Computed values

[LAK on r²SCAN geometries] amorphous In-Ga-Zn-O (In:Ga:Zn = 2:1:3), Zn atom (bonded to 4 O at 1.94 to 1.97 Å), defect-free, quenched sample 6 (remark: such values missed their lab check; a learned potential made the glass): ⁶⁷Zn NQCC (C_Q) = 18.0 MHz
[r²SCAN+rVV10//rev-vdW-DF2] solid Pd(C11H11N2)(hfac) (C11H11N2 has SMILES Cc1cc(C)c(-c2ccccn2)[n-]1), molecular crystal, space group P21/c, 4 formula units per primitive cell, an ordered model of a disordered crystal (remark: the same calculation in rev-vdW-DF2 missed its lab check on differences between like compounds): static-lattice sublimation energy = 163.3 kJ/mol, ΔH_subl at 298 K (est., static energy less 2RT) = 158.3 kJ/mol
[DFT-r2SCAN] amorphous indium-gallium oxide (1:1 In:Ga), In atom (bonded to 5 O and 1 H; to 5 O without the defect; 2.14 Å from the defect) at an O vacancy holding one H (charge -1; as H on metal; the missing O was bonded to 3 In and 1 Ga; nearest metals Ga at 1.9 Å, In at 2.4 Å, In at 2.6 Å, In at 2.7 Å and In at 3.1 Å) (remark: such values missed their lab check, which had only other elements; a learned potential made the glass; it may ionize in a larger cell; metals trap two of the electrons, and in HSE06 such forms are almost never as stable as charge +1; includes a lasting rearrangement of the glass): ¹¹⁵In C_Q = -177 MHz, quadrupole asymmetry parameter η = 0.28
[LAK on r²SCAN geometries] amorphous In-Ga-Zn-O (In:Ga:Zn = 1:4:1), Zn atom (with a share of the trapped electrons; neighbours O at 1.90, 1.96 and 2.10 Å; nearest metal In at 2.61 Å; 3.37 Å from the defect) at interstitial H (charge -1; as a hydroxyl; nearest metals Ga at 2.2 Å, Ga at 2.7 Å, Ga at 2.7 Å, Ga at 2.8 Å and In at 3.0 Å) (remark: such values missed their lab check; a learned potential made the glass; metals trap two of the electrons, and in HSE06 such forms are almost never as stable as charge +1; includes a lasting rearrangement of the glass): ⁶⁷Zn NQCC (C_Q) = 26.0 MHz, quadrupole asymmetry parameter η = 0.12
[DFT-PBEsol] C atom migration along the coincidence-matched Ir(111)/TiN(111) heterointerface with Ti-terminated TiN, matched at 16:13 surface cells, rotated by 13.9°, TiN strained by 0.8% and 0.8% (remark: the same calculation in r2SCAN missed its lab check; an idealized interface; metastable, as the host can rebuild around the defect): [1̄01] diffusion activation energy, migration plus any defect formation = 2.71 eV, [12̄1] diffusion activation energy, migration plus any defect formation = 2.71 eV, minimum activation energy over directions, referenced to bulk diffusion = 0.97 eV, activation enthalpy of s·δ·D_gb relative to volume diffusion, lowest-energy direction = -1.22 eV
[r²SCAN with semicore states] amorphous In-Ga-Zn-O (In:Ga:Zn = 1:3:6), O atom (bonded to 1 Ga and 3 Zn at 1.88 to 2.10 Å), defect-free, quenched sample 7 (remark: such values missed their lab check; a learned potential made the glass; the sign means little, as η is near 1): ¹⁷O quadrupolar coupling constant C_Q = -1.86 MHz
[DFT-r2SCAN] (100)-oriented cubic boron monophosphide surface [F4̄3m], 18.1 Å slab, relaxed in the 1×1 cell, cut between atomic planes 1.13 Å apart, with P outermost on one side and B on the other (remark: may depend on the slab's thickness): work function (on the side cut with P outermost) = 6.47 eV, work function (on the side cut with B outermost) = 4.49 eV
[r²SCAN+rVV10] HF-exposed hydroxylated m-ZrO₂(001) (starting surface 7.5 bridging OH/nm², HF uptake 7.5 per nm²), removal of one surface atom as ZrF4(g), 1.07 nm² cell (remark: not checked against measurements; a rebuilt layer, which a real surface needn't reach; an upper bound): removal energy at the easiest site found, with any ligands taken from the surface = 5.84 eV
[DFT-r2SCAN] rutile tin(IV) oxide [P4₂/mnm], vanadium interstitial, in the lowest form on its migration path (remark: an unsure charge correction; not checked against measurements): Ω_rel for q = +4 with E_F at the valence-band maximum = 11.6 Å3, relaxation volume in charge state +4 with the Fermi level at the conduction band minimum = 45.9 Å3
[rev-vdW-DF2] Sn(NMe2)4/bare Ti(0001), coverage 0.84 per nm², reacted: split into SnC2H6N (on Ti), C2H5N (on Ti), 3 × H (on Ti), C2H6N (on Ti) and C2H4N (on Ti), 3 Sn-N and 3 C-H bonds opened (remark: the program warned about an electronic state; may include a change of the slab's magnetic state): shortest adsorbate–surface Sn–Ti distance = 2.52 Å
[r²SCAN on r²SCAN+rVV10 geometries] α-cristobalite SiO₂(101) slab with single (Q3) silanols at a coverage of 4.9 nm⁻², C atom (in C8H17FeN2; bonded to H, N and 2 C; one of 2 alike) of the adsorbed product of the step O-H* + Fe(iPr-amd)2 → O-Fe(iPr-amd)* + HiPr-amd (iPr-amd = N,N'-diisopropylacetamidinato), coverage 0.61 per nm² (remark: the product may have lower forms; less sure, as electrons probably drifted into a level that the hole pulls down): Bader charge of C with the core hole (hole charge included) = -0.72 e, ΔN_Bader of the adsorbate (core-hole state minus ground state, overestimates charge transfer) = 0.09
[PBE0-D3(BJ) on r²SCAN+rVV10 geometries] methyl-terminated OSG (SiCOH) with Me/Si = 1.0 (Si₂₂C₂₂O₃₃H₆₆ cell), reaction Si-O + H2S → Si-SH + H-O of one molecule with one Si-O bond, lowest found in a search over such bonds (remark: barely checked against measurements; the glass is a bond-switching model; probably about 0.2 eV too low, to judge by coupled cluster on molecules): E_TS (vs. free gas + empty glass) = 1.27 eV